Calculated properties

Ti5Te4 (I4/m), at 4 GPa; PBE; density of electronic states g(E) within roughly 0.2 eV on either side of the Fermi level 0.717 states/eV per atom